Calculations on tetragonal Ru3Ta4W in P4/mmm with r2SCAN+rVV10 (remark: doubtful: it includes the strain energy of another functional's geometry) yield a formation energy of -0.32 eV per atom. Calculations on Si3C2Ge in I-4m2 with PET-MAD-S 1.6 (machine-learned potential) yield a formation energy of 0.10 eV per atom. With N12, we obtain for HfAu2 in P6/mmm a formation energy of -0.40 eV per atom. Calculations on rhombohedral GePb3S4 in R-3m with DFT-LDA yield a formation energy of -0.62 eV per atom. With DFT-LDA, we obtain for hexagonal O2Sc4SeSn in P-6m2 a formation energy of -2.25 eV per atom. Calculations on tetragonal NbSn2 in I4/mcm with OFR2 yield a formation energy of -0.11 eV per atom. Calculations on rhombohedral Br6KSn2Tl in R3 with SOGGA yield a formation energy of -1.08 eV per atom. Calculations on trigonal C4SiTiV2 in P3m1 with DFT (PBEsol) yield a formation energy of 0.02 eV per atom.